First-principles data

According to GW (G₀W₀@r2SCAN), SnGeSiC7 (space group Cm) has a calculated energy band gap of 0.84 eV.
At the r2SCAN+D3(BJ) level, the (110) surface plane of Li2SiO3 (space group #36) (4.7 Å film) shows an EA of 1.38 eV.
At the r2SCAN+rVV10 level, a Fe substitutional on Ti in 1T-TiS2 (25% Fe) shows a cell spin magnetic moment of 4.043 μB and a maximum site-projected spin moment of 3.357 μB.
At the optB88-vdW level, an I substitutional on Se (site 2 of 5) in ordered HfS0.6SeTe0.4 (space group #156) (1 in 15) (remark: doubtful: it includes the strain energy of another functional's geometry) shows a substitution energy of 0.49 eV.
According to r2SCAN, In4N3As (space group #25) has a lattice parameter along the a axis of 3.693 Å, a b of 7.534 Å and a unit-cell edge length c of 5.223 Å.
At the r2SCAN+SOC level, the (110) surface plane of Mo3Ti (space group #225) (11.0 Å film) shows a calculated energy band gap of 0.00 eV.
According to r2SCAN+D3(BJ), a sheet of Hf4SnSe9Te (space group Cm) (1 layer) has a calculated minimum direct band gap of 0.721 eV.
According to SevenNet-0 (machine-learned potential), a neutral Zr vacancy defect in InNiRhZr (space group #216) (32-atom cell, from the pure elements) has an energy of formation of 2.25 eV.
According to PBEsol+DMFT, a Ga substitutional on W (site 1 of 3) in VW3S7Te (space group #156) (1 in 12) has a maximum PM-phase persistent d-shell moment of 0.741 μB and a largest instantaneous d-shell magnetic moment of 1.952 μB.
At the MACE-MPA-0 (machine-learned potential) level, Sn substituting for Ga (site 2 of 3) in InGa5Sb6 (space group P2) (1 in 10) shows a substitution energy of 0.49 eV.
At the PET-OMAD-S (machine-learned potential) level, InTi4GeN2 (space group #187) shows a cell volume per atom of 13.2 Å3/atom.
According to r2SCAN, the neutral N self-interstitial in AlGaIn4N6 (space group #143) (36-atom cell) (remark: doubtful) has a calculated max. energy gap near E_F of 0.359 eV.
At the PBEsol level, the (100) surface plane of RhIr2 (space group #139) (5.4 Å film) shows an electron work function of 5.01 eV.
According to PBEsol, the (10-10) surface of Fe2Co3Ga (space group P-3m1) (6.9 Å film) has a specific surface energy of 2.72 J m-2.
According to MACE-MPA-0+D3(BJ) (machine-learned potential), Ga2InHg3Te3I3 (space group #157) has a G_H of 12.31 GPa, a Hill Young's modulus E_H of 31.54 GPa, a highest Γ-point phonon frequency of the simulation cell of 231.4 1/cm, an excess enthalpy over a mechanical mixture of P3m1 HgGaTeI and P3m1 HgInTeI of -0.143 meV atom⁻¹ and a VRH Poisson's ratio of 0.281.
According to PBEsol, AgCu3Th4As4O4 (space group #121) has a formation energy per atom of -1.96 eV atom⁻¹.
According to PBEsol, a neutral Ga vacancy (next to 3 N) in Ga3N2As (space group P63mc) (48-atom cell) has a cell spin magnetic moment of 0.997 μB and a maximum site-projected spin moment of 0.081 μB.
According to vdW-DF-cx, the (11-20) surface plane of ZrBaP2 (space group #166) (7.8 Å film) has an EA of 2.78 eV.
At the PBEsol level, BiGa3 (space group #194) shows a lattice parameter along the a axis of 6.577 Å, a unit-cell edge length c of 4.647 Å, a volumetric mass density of 7.979 g/cm3, an average distance from each atom to its closest neighbor of 2.952 Å and a shortest interatomic distance of 2.901 Å.
At the PBEsol level, the (110) surface plane of ZrPbF6 (space group #67) (6.2 Å film) shows a specific surface energy of 0.30 J m-2.
At the HSE12s level, Al3NiPt2 (space group #115) shows a DOS near E_F (about ±0.4 eV) of 0.366 states/eV per atom.
According to r2SCAN, the (110) surface plane of L21 GaNi2Sc (8.4 Å film) has a DOS near E_F (about ±0.2 eV) of 0.640 states/eV per atom.
According to HSE06, neutral F in an interstitial position in Y2MgS4 (space group #36) (42-atom cell) has a calculated max. energy gap near E_F of 2.213 eV and a calculated electronic gap between occupied and empty levels of 0.000 eV. In the lab, undoped Y2MgS4 (phase not stated) shows a band gap of 2.38 eV (monoclinic).
At the SG4 level, SnSrO3 (space group #74) shows a median optical transition energy E_med of 8.293 eV.
At the PBEsol level, Bi2La3Te (space group #164) (remark: without LO-TO splitting) shows a top zone-centre optical mode of 140 1/cm.
According to MACE-MPA-0 (machine-learned potential), the (11-20) surface plane of AuSrAs (space group #187) (8.8 Å film) has a specific surface energy of 0.72 J m-2.
At the HSE06 level, an As substitutional on O in rutile SnO2 (12.5% As) shows a calculated max. energy gap near E_F of 0.630 eV and a calculated electronic gap between occupied and empty levels of 0.000 eV. Measurements on undoped SnO2 (rutile, P42/mnm) find a band gap of 3.7 eV (0 K).
According to DD-r2SCANH, GeSiO4 (space group Pmmm) has a calculated energy band gap of 6.70 eV.
At the HSE06+D3 level, a sheet of ordered HfS1.5Te0.5 (space group #6) (1 layer) shows an E_vac − E_VBM of 5.35 eV.
According to HSE06, neutral H in an interstitial position in Ti3NbHfC5 (space group #160) (40-atom cell) has a DOS near E_F (about ±0.4 eV) of 0.175 states/eV per atom.
According to PBEsol, a neutral Si vacancy (site 11 of 12) in Si6C (space group R3m) (42-atom cell) has a DOS near E_F (about ±0.4 eV) of 0.180 states/eV per atom.
At the HSE06 level, the (10-10) surface plane of FeMnSi (space group #189) (16.4 Å film) (remark: doubtful) shows an electron work function of 4.34 eV.